First-principles data

| compound | space group | case | functional | remark | result |
|---|---|---|---|---|---|
| PtAlGe | F-43m, No. 216 | on the lattice of PtAlSn | PET-OMAD-S (machine-learned potential) | - | lowest optical-branch frequency at the BZ center (negative for an imaginary mode) 119.7 1/cm |
| Ca2SrWO6 | C2/m, No. 12 | - | HSE06 | - | lowest optical-branch frequency at the BZ center (negative for an imaginary mode) 37.16 1/cm |
| Y2OsAgC | P4/mmm, No. 123 | - | PBEsol | - | lowest optical-branch frequency at the BZ center (negative for an imaginary mode) 48.29 1/cm |
| In3Sc2Os | P4/mmm | - | SevenNet-0 (machine-learned potential) | - | lowest optical-branch frequency at the BZ center (negative for an imaginary mode) 25.06 1/cm |
| KTlTeSe4 | Cm | - | PBEsol | - | lowest optical-branch frequency at the BZ center (negative for an imaginary mode) 35.52 1/cm |
| CrB-type VB | Cmcm, No. 63 | -1.2% biaxial strain in the (100) plane | PBEsol | - | lowest optical-branch frequency at the BZ center (negative for an imaginary mode) 297.7 1/cm |
| Sc2O2Se | P-3m1, No. 164 | - | r2SCAN | - | lowest optical-branch frequency at the BZ center (negative for an imaginary mode) 149.8 1/cm |
| alpha-CF4 | - | at 2 GPa | HSE06+D3 | - | lowest optical-branch frequency at the BZ center (negative for an imaginary mode) 56.01 1/cm |
| Ga4AlP4As | Imm2, No. 44 | -0.8% biaxial strain in the (010) plane | r2SCAN | - | lowest optical-branch frequency at the BZ center (negative for an imaginary mode) 72.71 1/cm; ε∞ (isotropic average) 9.210; long-wavelength index of refraction (isotropic average) 3.035 |
| Zr2TiRh | P4/mmm | - | HSE06 | - | lowest optical-branch frequency at the BZ center (negative for an imaginary mode) 106.0 1/cm |
| NaSrSb | F-43m, No. 216 | - | PBEsol | - | lowest optical-branch frequency at the BZ center (negative for an imaginary mode) 126.9 1/cm; ε∞ (isotropic average) 6.803; κl,avg (300 K) 2.778 W/m-K; isotopically pure lattice thermal conductivity κ_pure at 300 K, averaged over x, y and z 2.785 W/m-K; long-wavelength index of refraction (isotropic average) 2.608; extraordinary minus ordinary refractive index 0.000 |
| HfRuIrSi2 | I-4m2, No. 119 | - | HSE06 | - | lowest optical-branch frequency at the BZ center (negative for an imaginary mode) 71.02 1/cm |
| CuIn2PSe2 | I-4m2, No. 119 | at 4 GPa | BLYP+SOC | - | lowest optical-branch frequency at the BZ center (negative for an imaginary mode) 47.46 1/cm |
| RhGe2 | Fm-3m, No. 225 | - | HSE06 | - | lowest optical-branch frequency at the BZ center (negative for an imaginary mode) 165.9 1/cm |
| CuGeAsTe | R3m | - | PET-OMAD-S (machine-learned potential) | - | lowest optical-branch frequency at the BZ center (negative for an imaginary mode) 39.96 1/cm |
| Ir4Cu3 | R3, No. 146 | - | r2SCAN | - | lowest optical-branch frequency at the BZ center (negative for an imaginary mode) 99.92 1/cm |
| IrCuZnAl | I-4m2, No. 119 | - | PET-OMAD-S (machine-learned potential) | - | lowest optical-branch frequency at the BZ center (negative for an imaginary mode) 124.0 1/cm |
| Hg5Se4Te | R3m, No. 160 | - | Stillinger-Weber (force field) | - | lowest optical-branch frequency at the BZ center (negative for an imaginary mode) 24.29 1/cm |
| CsLiHgSe2 | I-4m2, No. 119 | - | PBEsol | - | lowest optical-branch frequency at the BZ center (negative for an imaginary mode) 45.70 1/cm |
| TaWMoP3 | R3, No. 146 | - | HSE06 | - | lowest optical-branch frequency at the BZ center (negative for an imaginary mode) 158.2 1/cm |
| InSbS | P21/m, No. 11 | - | r2SCAN | - | lowest optical-branch frequency at the BZ center (negative for an imaginary mode) 44.14 1/cm; κl,avg (300 K) 5.140 W/m-K; isotopically pure lattice thermal conductivity κ_pure at 300 K, averaged over x, y and z 5.170 W/m-K |
| CoC2N2S2 | C2/m, No. 12 | at 1.5 GPa | r2SCAN+rVV10 | - | lowest optical-branch frequency at the BZ center (negative for an imaginary mode) 152.2 1/cm |
| MgHgTe2 | Pmn21, No. 31 | - | PBEsol | - | lowest optical-branch frequency at the BZ center (negative for an imaginary mode) 18.40 1/cm; κl,avg (300 K) 1.260 W/m-K; isotopically pure lattice thermal conductivity κ_pure at 300 K, averaged over x, y and z 1.266 W/m-K |
| Pt4Pd3In | I4/mmm, No. 139 | on the lattice of Pt4Pd3Al | SevenNet-0 (machine-learned potential) | - | lowest optical-branch frequency at the BZ center (negative for an imaginary mode) 67.29 1/cm |
| Mn2FeIn | F-43m, No. 216 | on the lattice of Mn2FeAl | PET-OMat-S (machine-learned potential) | - | lowest optical-branch frequency at the BZ center (negative for an imaginary mode) 241.5 1/cm |
| Ca3ZnO4 | Cmmm, No. 65 | - | r2SCAN | - | lowest optical-branch frequency at the BZ center (negative for an imaginary mode) -25.85 1/cm; ε∞ (isotropic average) 3.869; long-wavelength index of refraction (isotropic average) 1.967 |
| AuCl | I41/amd, No. 141 | - | PBEsol | - | lowest optical-branch frequency at the BZ center (negative for an imaginary mode) 33.11 1/cm |
| In2Al2N3As | Pmm2, No. 25 | - | SevenNet-l3i5 (machine-learned potential) | doubtful: it relaxed to a cell whose proportions differ from the given one's by over 8% | lowest optical-branch frequency at the BZ center (negative for an imaginary mode) 70.53 1/cm |
| SnBr3 | C2/m, No. 12 | - | LDA | - | lowest optical-branch frequency at the BZ center (negative for an imaginary mode) 22.62 1/cm |
| CdSiBi2 | I-42d, No. 122 | +1% uniaxial strain along [100] | r2SCAN | - | lowest optical-branch frequency at the BZ center (negative for an imaginary mode) 17.07 1/cm |
| InGaPAs | P3m1, No. 156 | - | GFN1-xTB (tight binding) | - | lowest optical-branch frequency at the BZ center (negative for an imaginary mode) 26.34 1/cm |
| TiV5C3 | R3, No. 146 | - | PBEsol | - | lowest optical-branch frequency at the BZ center (negative for an imaginary mode) 207.6 1/cm |